## K4CeTb3S8 (space group R-3m)
r2SCAN+rVV10 results
mean atomic volume: 26.2 Å^3/atom